DFT results

Q: What does RPBE//rev-vdW-DF2 give for F loss from SiF₂* to give SiF* and F* on the Si-terminated (111) facet of C54-type TiSi₂ already carrying 17.6 Si adatoms per nm² (surface cell area 1.36 nm²) (remark: the layer has a lower arrangement that the search missed; the barrier may be far too high, as the path may not begin at the reactant's lowest pose; the surface itself rearranges; the layer rearranges into a lower form than its reference; the search may have missed a lower arrangement of the layer)?
A: The TS energy vs. gas-phase reactant is -0.43 eV and the transition-state destabilisation relative to the clean surface, both energies referenced to the gas (positive = less stable) is -0.30 eV.

Q: What does RPBE//rev-vdW-DF2 give for splitting of chemisorbed SiCl₃I into adsorbed SiCl₃ and an iodine adatom on Si-terminated WSi₂(112) with the tetragonal structure?
A: The TS energy vs. gas-phase reactant is 0.79 eV.

Q: What does r2SCAN+rVV10//rev-vdW-DF2 give for the reaction MoCp(CO)2(NO)* → MoCp(CO)2* + NO* on Mo(110) precovered with 1.7 (Cp) per nm² (surface cell area 1.75 nm²) (remark: the same calculation in rev-vdW-DF2 missed its lab check on clean surfaces' barriers; the barrier may be too high, as the path starts above the reactants' lowest state)?
A: The TS energy vs. gas-phase reactant is -6.34 eV.

Task: estimate the r2SCAN+rVV10//rev-vdW-DF2 result for the reaction BH3* → BH2* + H* on Rh(111) precovered with 1.3 acac per nm² (1.57 nm² cell, acac: acetylacetonate) (remark: the same calculation in rev-vdW-DF2 missed its lab check on clean surfaces' barriers; any barrier to entering the layer is left out; the slab's lower magnetic state isn't used).
Answer: TS energy vs. gas-phase reactant -2.91 eV